DFT results

Q: What does SCAN give for As1 Ba1 Hg1 (space group P6_3/mmc)?
A: The electronic DOS in a window of about ±0.2 eV centered on the Fermi energy is 0.496 states/eV per atom.

Task: estimate the WC result for Fe1 Mo1 Sn1 (space group P6_3/mmc) (under biaxial strain of -3% in the (0001) plane).
Answer: electronic DOS in a window of about ±0.2 eV centered on the Fermi energy 0.914 states/eV per atom and maximum local spin moment 1.802 Bohr magnetons

Task: estimate the RPBE result for HfZrN2 (space group P4/mmm) (on the lattice of HfTiN2).
Answer: electronic DOS in a window of about ±0.2 eV centered on the Fermi energy 0.291 states/eV per atom and Fermi velocity averaged over the Fermi surface 10.51 10⁵ m/s

Task: estimate the PBE result for RuCuAl2 (space group Cmme) (+1.5% shear strain between [010] and [001]).
Answer: electronic DOS in a window of about ±0.2 eV centered on the Fermi energy 0.490 states/eV per atom, strain energy Es 0.757 meV per atom and shear stress component 1.195 GPa

Task: estimate the BLYP result for a sheet of Nb1 Te4 W1.
Answer: electronic DOS in a window of about ±0.2 eV centered on the Fermi energy 0.688 states/eV per atom

Q: What does PBEsol give for Fe6 Mn1 Pt1 (space group P4/mmm) ([110] axis strained by +1%, remaining dimensions unchanged)?
A: The electronic DOS in a window of about ±0.2 eV centered on the Fermi energy is 1.046 states/eV per atom, the spin polarization near the Fermi level is 18.12 %, the maximum local spin moment is 2.433 Bohr magnetons, the strain energy Es is 0.792 meV per atom and the σ (uniaxial, tension positive) is 2.527 GPa.

Task: estimate the PBE result for Ga4 I1 S1 Se2 (space group Cm).
Answer: electronic DOS in a window of about ±0.2 eV centered on the Fermi energy 0.418 states/eV per atom

Task: estimate the LAK result for O6 Ru1 Sr2 Ti1 (space group I4/m) (under biaxial strain of +1.6% in the (001) plane).
Answer: electronic DOS in a window of about ±0.2 eV centered on the Fermi energy 0.210 states/eV per atom, spin polarization near the Fermi level -100 % and maximum local spin moment 1.490 Bohr magnetons

Task: estimate the WC result for murashkoite (FeP) (remark: doubtful).
Answer: electronic DOS in a window of about ±0.2 eV centered on the Fermi energy 0.262 states/eV per atom

Task: estimate the GFN1-xTB (tight binding) result for C1 Ge2 Si1 (space group Pmm2) (P = 3 GPa).
Answer: electronic DOS in a window of about ±0.2 eV centered on the Fermi energy 0.299 states/eV per atom

Task: estimate the LDA result for rock-salt GeC (under biaxial strain of -3% in the (001) plane).
Answer: electronic DOS in a window of about ±0.2 eV centered on the Fermi energy 0.393 states/eV per atom, Fermi velocity averaged over the Fermi surface 6.693 10⁵ m/s, strain energy Es 20.34 meV per atom and ⟨σ∥⟩ (tension positive) -11.23 GPa

Q: What does PBE give for P1 Sn2 (space group I4_1/amd) (under biaxial strain of +0.75% in the (001) plane)?
A: The electronic DOS in a window of about ±0.2 eV centered on the Fermi energy is 0.402 states/eV per atom, the strain energy Es is 0.953 meV per atom and the ⟨σ∥⟩ (tension positive) is 0.834 GPa.

Task: estimate the LDA result for K4CuCrS4 (space group I222) (+2% biaxial strain in the (001) plane).
Answer: electronic DOS in a window of about ±0.2 eV centered on the Fermi energy 0.517 states/eV per atom, spin polarization near the Fermi level 100 %, maximum local spin moment 2.980 Bohr magnetons, strain energy Es 3.381 meV per atom and ⟨σ∥⟩ (tension positive) 0.993 GPa

Task: estimate the PBE result for Ge1 Ir1 Ni1 Si1 (space group Pm).
Answer: electronic DOS in a window of about ±0.2 eV centered on the Fermi energy 0.177 states/eV per atom

Q: What does r2SCAN give for C5 Nb1 Ta2 Ti2 (space group R3m)?
A: The electronic DOS in a window of about ±0.2 eV centered on the Fermi energy is 0.307 states/eV per atom.

Q: What does optB88-vdW give for Ga2 Na2 Se3 Te1 (space group R3m)?
A: The electronic DOS in a window of about ±0.2 eV centered on the Fermi energy is 0.911 states/eV per atom.

Q: What does r2SCAN+rVV10 give for Mo1 Ta1 Te4 (space group P-6m2)?
A: The electronic DOS in a window of about ±0.2 eV centered on the Fermi energy is 0.484 states/eV per atom.

Q: What does PBE give for In1 La3 N1 (space group Pm-3m) (keeping the Gd3InN lattice)?
A: The electronic DOS in a window of about ±0.2 eV centered on the Fermi energy is 0.478 states/eV per atom.

Q: What does RPBE give for Ge1 Pt2 Si1 (space group Pmc2_1)?
A: The electronic DOS in a window of about ±0.2 eV centered on the Fermi energy is 0.239 states/eV per atom.

Q: What does LDA give for Mg1 Sb2 Zr1 (space group R-3m)?
A: The electronic DOS in a window of about ±0.2 eV centered on the Fermi energy is 0.369 states/eV per atom and the Fermi velocity averaged over the Fermi surface is 5.550 10⁵ m/s.

Task: estimate the PBE+D3(BJ) result for MgZnCu (space group Imma) (+3.6% uniaxial strain along [100], other dimensions held).
Answer: electronic DOS in a window of about ±0.2 eV centered on the Fermi energy 0.242 states/eV per atom and σ (uniaxial, tension positive) 5.562 GPa

Q: What does r2SCAN+D3(BJ) give for Cd1 Na4 Tl3 (space group P-4m2) (under biaxial strain of -3% in the (100) plane)?
A: The electronic DOS in a window of about ±0.2 eV centered on the Fermi energy is 0.243 states/eV per atom.

Task: estimate the r2SCAN result for Si1 Ta1 (space group P6_3/mmc) (P = 4.5 GPa).
Answer: electronic DOS in a window of about ±0.2 eV centered on the Fermi energy 0.760 states/eV per atom

Q: What does r2SCAN give for Nb?
A: The electronic DOS in a window of about ±0.2 eV centered on the Fermi energy is 1.471 states/eV per atom and the Fermi velocity averaged over the Fermi surface is 5.757 10⁵ m/s.